DFT results

According to r²SCAN+rVV10, the removal of one surface atom as Ge(g) on Ge(100)-p(2×2) + 6.3 S/nm², adsorbed on the bare buckled-dimer surface (1.28 nm² cell) (remark: not checked against measurements; a rebuilt layer, which a real surface needn't reach; an upper bound) has a lowest removal energy found among the sites, with any ligands supplied by the surface of 4.90 eV.